RbZn₄P₃ (space group R3̄m)
functional: TASK
electron band mass: 0.31 m₀

GaSiO₃ (space group P3̄1m), +2.25% shear deformation between [11̄00] and [0001]
functional: DFT-r2SCAN
electron band mass: 0.41 m₀

WSe₂ (space group P6̄m2), -3% biaxial strain parallel to (0001)
functional: TM
electron band mass: 0.42 m₀

Al2SiO5 (space group Pnnm), at 8 GPa
functional: DFT-PBEsol
electron band mass: 0.46 m₀